DFT results

Crystal & Space group & System & Theory & Remark & Largest spin moment on one atom [μB] & experiment \\
\hline
NiS (nickel monosulfide) & P63/mmc, no. 194 & using the NiSe cell parameters & HSEsol & - & 1.588 & unstrained NiS (B8 (NiAs type), P63/mmc): ordered moment 1.5 μB (for Ni, at 0 K) \\
GeHfNi & F-43m, no. 216 & using the TiNiGe cell parameters & GGA-PBEsol & - & 0.000 & - \\
TiNiSn (titanium nickel tin) & F-43m, no. 216 & using the HfNiSn cell parameters & GGA-PBE & - & 0.000 & - \\
TiBr2 & Fm-3m & - & revPBE & - & 1.496 & - \\
TiCl2 (titanium dichloride) & Fm-3m, no. 225 & - & rSCAN & - & 1.663 & - \\
rhombohedral double perovskite Ba2IrLaO6 & - & - & GGA-PBEsol & doubtful & 1.126 & - \\
LuNiSb & F-43m, no. 216 & using the ScNiSb cell parameters & rSCAN & - & 0.000 & - \\
Al4CoNi3 & Im-3m, no. 229 & - & GGA-PBEsol & doubtful & 0.553 & - \\